Computed values

Calculations on sodium iodide (P6₃/mmc) with LDA (VWN) (remark: doubtful: it includes the strain energy of another functional's geometry) yield an energy relative to the rock-salt phase of 68.73 meV atom⁻¹.
With rVV10, we obtain for lead selenide (Cmcm) an energy relative to the rock-salt phase of 54.94 meV atom⁻¹.
Calculations on barium oxide (P4/nmm) with PBE (remark: doubtful) yield an energy relative to the rock-salt phase of 109.7 meV atom⁻¹.
With LDA, we obtain for germanium monosulfide (F4̄3m) an energy relative to the rock-salt phase of 399.0 meV atom⁻¹.
With LDA, we obtain for h-magnesium oxide (P6₃/mmc) (remark: doubtful: it includes the strain energy of another functional's geometry) an energy relative to the rock-salt phase of 77.66 meV atom⁻¹.
With LDA, we obtain for germanium antimonide (P4/mmm) (remark: doubtful) an energy relative to the rock-salt phase of 102.5 meV atom⁻¹.
With revPBE, we obtain for delta′-NbN (P63/mmc) (remark: doubtful: it includes the strain energy of another functional's geometry) an energy relative to the rock-salt phase of -152.4 meV atom⁻¹.
With PET-OMAD-S (machine-learned potential), we obtain for wurtzite lithium chloride an energy relative to the rock-salt phase of 15.79 meV atom⁻¹.
With r2SCAN+D4, we obtain for zinc-blende CdTe (F-43m) (remark: doubtful: it includes the strain energy of another functional's geometry) an energy relative to the rock-salt phase of -143.1 meV atom⁻¹.
Calculations on GeTe (P63/mmc) with PET-OMat-S (machine-learned potential) (remark: doubtful: it includes the strain energy of another functional's geometry) yield an energy relative to the rock-salt phase of 39.74 meV atom⁻¹.
With r2SCAN+rVV10, we obtain for zincblende lead telluride an energy relative to the rock-salt phase of 317.9 meV atom⁻¹.
With PBE, we obtain for niobium carbide (P6₃/mmc) (remark: doubtful: it includes the strain energy of another functional's geometry) an energy relative to the rock-salt phase of 99.56 meV atom⁻¹.